Ta substituting for Al at the Σ3 (112)[1-10] symmetric tilt grain boundary in CsCl-type NiAl, 1.24 solute atoms per nm² | DFT-r2SCAN (remark: not checked against measurements) | segregation energy at the most favourable site relative to the corresponding bulk NiAl site, negative if bound -0.07 eV